| Crystal | System | Functional | Remark | Adsorbate net charge from Bader analysis [e] | ΔE_vac on adsorption [eV] |
|---|---|---|---|---|---|
| NEt3 adsorbed on Si(100)-(2×1), with one H on each dimer atom | undissociated, 0.85 molecules/nm² | r2SCAN+rVV10 | - | 0.00 | -0.26 |
| amorphous Al₂O₃ with 7.2 F per nm², with adsorbed N₂O | undissociated, 0.90 molecules/nm² | r2SCAN+rVV10 | one small patch, and a learned potential made the glass; the surface is metastable, as it has a lower form | 0.01 | -0.59 |